## FeNiB (Fmmm)
DFT-LDA results
remark: doubtful: it includes the strain energy of another functional's geometry
formation energy: -0.3 eV per atom

## BaPbPBr (Pmm2)
DFT (PBEsol) results
formation energy: -0.8 eV per atom

## Rb2Zr2O5 (P4/mmm)
optB88-vdW results
formation energy: -3.1 eV per atom

## TaTi3Si4 (Pmmm)
SevenNet-l3i5 (machine-learned potential) results
formation energy: -0.5 eV per atom

## Be3InPAs2 (P-6m2)
DFT (r2SCAN) results
formation energy: -0.1 eV per atom

## NbN (P63mc)
RPBE results
remark: doubtful: it includes the strain energy of another functional's geometry
formation energy: -0.6 eV per atom
experiment: NbN (phase not stated): formation enthalpy = -59 kcal/mol, or -1.28 eV/atom (298 K)

## Ni2SSe (R-3m)
TPSS results
formation energy: -0.2 eV per atom

## Rb2VNbO6 (Fm-3m)
DFT-LDA results
remark: doubtful: it includes the strain energy of another functional's geometry
formation energy: -2.6 eV per atom

## Cr3Pt (P63/mmc)
vdW-DF-C09 results
remark: doubtful: it includes the strain energy of another functional's geometry
formation energy: 0.0 eV per atom

## MnV2O4 (Fd-3m)
DFT (PBE) results
remark: not the ground state; doubtful: it includes the strain energy of another functional's geometry
formation energy: -2.1 eV per atom

## CaTaNb2O6 (Amm2)
SevenNet-l3i5 (machine-learned potential) results
formation energy: -2.2 eV per atom

## ordered Cd0.5Zn0.5S0.75Se0.25 (Cm)
RPBE results
remark: doubtful: it includes the strain energy of another functional's geometry
formation energy: -0.6 eV per atom

## Na2NbBiO6 (R3)
MACE-MPA-0 (machine-learned potential) results
formation energy: -1.9 eV per atom

## Mo3WSe8 (Imm2)
rev-vdW-DF2 results
formation energy: -0.7 eV per atom

## Na2SnSe3 (P-1)
DFT (PBE) results
remark: doubtful: it includes the strain energy of another functional's geometry
formation energy: -0.8 eV per atom

## WNiSi4 (C2/m)
DFT-LDA results
formation energy: -0.3 eV per atom

## AgCu2Ga (F-43m)
DFT (PBE) results
formation energy: 0.0 eV per atom

## CuPt-ordered GaP0.5As0.5 (R3m)
LAK results
remark: doubtful: it includes the strain energy of another functional's geometry
formation energy: -0.5 eV per atom

## ordered Ta0.25Nb0.75P (C2)
DFT-LDA results
remark: doubtful: it includes the strain energy of another functional's geometry
formation energy: -1.1 eV per atom

## TaSSe (P-3m1), 25% unlike-species pairs, P-3m1 ordering
PBE+D3(BJ) results
formation energy: -1.0 eV per atom

## TaCrN2 (P-6)
DFT-LDA results
remark: doubtful: it includes the strain energy of another functional's geometry
formation energy: -1.0 eV per atom

## Sr2BiNbO6 (P4/mmm)
SCAN results
remark: doubtful: it includes the strain energy of another functional's geometry
formation energy: -2.4 eV per atom

## CoNi2Si6 (I4/mmm)
PET-OMat-S (machine-learned potential) results
formation energy: -0.4 eV per atom

## delafossite silver aluminium oxide (R-3m)
DFT (PBE) results
formation energy: -2.0 eV per atom

## KLaTi2O6 (Pmm2)
DFT (PBEsol) results
remark: doubtful: it includes the strain energy of another functional's geometry
formation energy: -3.2 eV per atom

## InBN2 (P-6m2)
DFT-LDA results
remark: doubtful: it includes the strain energy of another functional's geometry
formation energy: 0.9 eV per atom

## GaAlSe3 (C2/m)
PBEsol+D3(BJ) results
remark: doubtful: it includes the strain energy of another functional's geometry
formation energy: -0.6 eV per atom

## TiNbAlC (P-3m1), 17% unlike-species pairs, P-3m1 ordering
LAK results
remark: doubtful: it includes the strain energy of another functional's geometry
formation energy: -0.7 eV per atom

## Pb2HfSnO6 (P4/mmm)
DFT (PBEsol) results
formation energy: -2.0 eV per atom

## Co4NiGe10 (I4/mmm)
SevenNet-l3i5 (machine-learned potential) results
formation energy: -0.2 eV per atom

## BaCdOSe (Pm)
SevenNet-l3i5 (machine-learned potential) results
formation energy: -1.5 eV per atom

## HfTiS4 (Cmmm)
DFT (PBE) results
formation energy: -1.3 eV per atom